{"compound": "ScRhCuSi2", "space_group": "I-4m2", "system": "(100) surface, 5.7 Å film", "method": "HISS", "remark": "doubtful: it includes the strain energy of another functional's geometry", "specific surface energy [J m-2]": 2.0}
{"compound": "Mg1 Sn2 Y1", "space_group": "I4/mmm", "system": "(100) surface, 9.0 Å film", "method": "MACE-MPA-0 (machine-learned potential)", "specific surface energy [J m-2]": 0.6}
{"compound": "In2 La1 Pd1 Rh1", "space_group": "P4/nmm", "system": "(100) surface, 9.1 Å film", "method": "PET-OMAD-S (machine-learned potential)", "specific surface energy [J m-2]": 0.8}
{"compound": "C2 Cu1 Ga1 Nb4", "space_group": "P-6m2", "system": "(11-20) surface, 4.7 Å film", "method": "MACE-MPA-0 (machine-learned potential)", "specific surface energy [J m-2]": 2.1}
{"compound": "PtCu2Al", "space_group": "F-43m", "system": "(110) surface, 8.4 Å film", "method": "EAM (force field)", "specific surface energy [J m-2]": 1.6}
{"compound": "Cl6 In1 Rb1 Sn1", "space_group": "P312", "system": "(11-20) surface, 10.6 Å film", "method": "hybrid DFT (HSE06)", "specific surface energy [J m-2]": 0.1}
{"compound": "Al1 Ge1 Sc1", "space_group": "Cmcm", "system": "(010) surface, 19.6 Å film", "method": "DFT-PBEsol", "specific surface energy [J m-2]": 1.4}
{"compound": "calcium hexafluorotitanate", "space_group": "C2/m", "system": "(100) surface, 12.3 Å film", "method": "DFT-PBEsol", "specific surface energy [J m-2]": 0.3}